Simulation summary

Task: estimate the GGA-PBEsol result for an isolated Mo adatom on Cu(100) whose top layer contains Mn at a fraction of 1/4 (remark: not checked against measurements; a lower route may have been missed; functionals disagree on its spin; the added element's arrangement is assumed).
Answer: energy barrier for the exchange mechanism with a surface atom 0.818 eV